Calculated properties

| compound | system | functional | remark | surface-normal component of the infrared intensity per cell [km/mol] |
|---|---|---|---|---|
| amorphous SiO2 with 4.1 OH per nm² | band of the Si-O stretch of OH bonded to Si (mixed with the bend of OH bonded to Si; motion of the slab's own bonds; the highest in wavenumber of 3 such; one mode per cell) at the reacting site after the step O-SiHCl2* + H2O → O-SiHCl(OH)* + HCl (earlier: SiHCl3 binds at O-H and loses Cl as HCl), 1.5 nm² cell | r2SCAN+rVV10 | not checked against measurements; one small patch, and a learned potential made the glass; the product may have lower forms | 22 |
| otherwise H-terminated Si(001)-2×1 | band of the umbrella of SiH3 bonded to Ge (one mode per cell) at the reacting site after the step SiH4(g) → SiH3* + H* (at the two atoms of one dimer (bare Ge and bare Ge)), 2.4 nm² cell | r2SCAN+rVV10 | not checked against measurements; this method's intensities are noisy on Si and Ge, and weak ones by twofold or more; the product may have lower forms | 140 |